According to r2SCAN+rVV10, C2/m NbAs2(001) on P-43n Ag3PO4(110) has a closest atomic contact across the interface of 1.99 Å and an interface dipole barrier of -1.01 eV.